Computed values

Calculations on Hf on Al's site next to a vacancy of O in alpha-Al2O3 (R-3c) (charge -1, spin 1, about C1 symmetry, nucleus: Al with 5 O at 1.83 to 2.07 Å, 2.65 Å from the atom with the most spin, mean of 2 alike) with HSE06 (remark: the ground state is unsure; the isotropic part lacks core polarization) yield an isotropic hyperfine parameter a for ²⁷Al of 151 MHz and an axial part b of the aluminum-27 hyperfine interaction (A∥ = A_iso + 2b) of 8.50 MHz.